Simulation summary

TlCu2F4 [C2/c] | DFT (r2SCAN) | net magnetic moment μ: 0.14 μB/atom
Ag3ReI2Cl6 [C2/m] | r2SCAN+rVV10 | net magnetic moment μ: 0.17 μB/atom
Na2LiGdBr6 [R3] | r2SCAN+rVV10 | net magnetic moment μ: 0.70 μB/atom
NbCr2Ni9 [P4/mmm] | DFT (r2SCAN) | net magnetic moment μ: 0.46 μB/atom
K2UCl6 [P-1] | r2SCAN+U | net magnetic moment μ: 0.22 μB/atom
Pu2SnCl8 [C2/m] | r2SCAN+rVV10 | net magnetic moment μ: 0.00 μB/atom
Fe2Pt5 [C2/c] | DFT (r2SCAN) | net magnetic moment μ: 1.21 μB/atom
Sc4FeIr [C2/c] | DFT (r2SCAN) | net magnetic moment μ: 0.00 μB/atom
Fe4Rh2Ir3 [C2/m] | DFT (r2SCAN) | net magnetic moment μ: 0.00 μB/atom
Nb3WTe7Se [R3m] | r2SCAN+rVV10 | net magnetic moment μ: 0.07 μB/atom
BiInRuO6 [P-31c] | DFT (r2SCAN) | net magnetic moment μ: 0.23 μB/atom
RhPd4In5 [P4/mmm] | DFT (r2SCAN) | net magnetic moment μ: 0.02 μB/atom
NbV2Ru3 [P4/mmm] | DFT (r2SCAN) | net magnetic moment μ: 0.00 μB/atom
CsKNiI4 [P2_1/m] | r2SCAN+U+rVV10 | net magnetic moment μ: 0.00 μB/atom
Sc2Cr4Co3C3 [C2/c] | DFT (r2SCAN) | net magnetic moment μ: 0.79 μB/atom
Rb2ScPu3O12 [C2] | DFT (r2SCAN) | net magnetic moment μ: 0.28 μB/atom
PuH2I3 [P-1] | r2SCAN+rVV10 | net magnetic moment μ: 0.83 μB/atom
Ca4FeN4 [Ibca] | DFT (r2SCAN) | net magnetic moment μ: 0.00 μB/atom
CoSBr [Pmmn] | r2SCAN+rVV10 | net magnetic moment μ: 0.00 μB/atom
Sc4Ag [I4/mmm] | DFT (r2SCAN) | net magnetic moment μ: 0.67 μB/atom
C6H8Mn3O10P2 [P21/c] | r2SCAN+rVV10 | net magnetic moment μ: 0.17 μB/atom
ScMgZrIn [Pmmm] | DFT (r2SCAN) | net magnetic moment μ: 0.00 μB/atom
Gd2Ni2In [Cmmm] | DFT (r2SCAN) | net magnetic moment μ: 0.00 μB/atom
SrNiCr2O8 [R-3] | r2SCAN+U | net magnetic moment μ: 0.17 μB/atom